Crystal; Symmetry; Case; Theory; Result
Gd2Co2AlC; Immm; (001) surface; r²SCAN; N2 adsorption energy ΔE_ads in the molecular state from r2SCAN -1.11 eV
boron nitride; F-43m; -; r²SCAN; "elongation of the equilibrium crystal shape 1; Wulff shape flatness 1; area fraction of the dominant facet family in the Wulff shape 100 %; Wulff-averaged surface energy 2.98 J/m2; formation energy at a particle size of 5 nm -1.175 eV per atom; degree of sphericity of the equilibrium crystal habit 0.905"